crystal; space group; case; functional; remark; mean outward displacement of first-shell atoms from the defect site [Å]; largest host-atom relaxation distance [Å]
cubic magnesium cobalt sulfide; Fd-3m; neutral vacant Co site (Va_Co), cell size N_atoms = 28; PBEsol; -; 0.177; 0.309
orthorhombic yttrium orthoaluminate; Imma; neutral vacant Y site (Va_Y), cell size N_atoms = 40; r²SCAN; -; 0.126; 0.158
monoclinic Mg4CdZnO6 (magnesium cadmium zinc oxide); P2/m; neutral vacant Mg site (Va_Mg) (site 2 of 2), cell size N_atoms = 24; r²SCAN; -; 0.169; 0.255
BaAu2O4; I41/a; neutral Au vacancy, 28-atom cell; LDA; -; 0.165; 0.252
antifluorite magnesium stannide; Fm-3m; neutral Sn-on-Mg antisite defect (Sn_Mg), cell size N_atoms = 24; PBE; -; 0.067; 0.067
GaAl2Sb3; P3m1; neutral Ga vacancy, 24-atom cell; PBEsol; -; -0.299; 0.395
hexagonal gallium phosphide; -; neutral vacant P site (Va_P), cell size N_atoms = 36; PBE; -; -0.150; 0.202
spinel Sn3N4; Fd-3m; neutral N vacancy, 28-atom cell; r²SCAN; -; -0.003; 0.140
monoclinic NiRuGeSi; P2_1; neutral Si-on-Ru antisite defect (Si_Ru), cell size N_atoms = 32; r²SCAN; -; 0.002; 0.317
monoclinic W3GeSi5; Cm; neutral vacant Si site (Va_Si) (site 2 of 5), cell size N_atoms = 27; PBE; -; -0.031; 0.139
AgCoO2; R-3m; neutral Co-on-Ag antisite, 28-atom cell; PBEsol; -; -0.233; 0.233
cubic FeCuIr4Se8 (iron copper iridium selenide); F-43m; neutral Fe-on-Ir antisite defect (Fe_Ir), cell size N_atoms = 28; PBE; not the ground state; -0.049; 0.086
Cd2MgS3; P3m1; neutral S vacancy (next to 1 Cd and 3 Mg), 24-atom cell; PBEsol; -; -0.206; 0.781
hexagonal WNbS2Se2; P-6m2; neutral vacant Nb site (Va_Nb), cell size N_atoms = 24; PBE+D3(BJ); -; -0.017; 0.054
α-gallium fluoride; -; neutral vacant Ga site (Va_Ga), cell size N_atoms = 32; PBE; -; -0.018; 0.614
trigonal Ga3PAs2; P3m1; neutral vacant P site (Va_P), cell size N_atoms = 24; PBE; -; -0.128; 0.559
Al6N5P; Cm; neutral Al vacancy (site 1 of 6), 36-atom cell; r²SCAN; -; 0.036; 2.456
trigonal AuCuSnBi intermetallic; P3m1; neutral vacant Cu site (Va_Cu), cell size N_atoms = 36; PBE; -; -0.054; 0.165
Al4Se3S; P3m1; neutral Al vacancy (site 1 of 4), 32-atom cell; PBE+D3(BJ); -; -0.660; 1.151
marcasite-type osmium diphosphide; Pnnm; neutral Os-on-P antisite defect (Os_P), cell size N_atoms = 24; r²SCAN; -; 0.073; 0.139
ZnIn2S4; I41/amd; neutral Zn-on-In antisite, 28-atom cell; PBEsol; -; -0.086; 0.104
hexagonal Be5Sc intermetallic; P6/mmm; neutral vacant Be site (Va_Be) (6-fold site), cell size N_atoms = 36; r²SCAN; -; 0.010; 0.147
triclinic Al3Ga2InAs2P4; P1; neutral vacant Al site (Va_Al) (site 3 of 3), cell size N_atoms = 36; PBEsol; -; -0.210; 0.583
KMnAs; P4/nmm; neutral K vacancy, 24-atom cell; PBEsol; -; -0.028; 0.126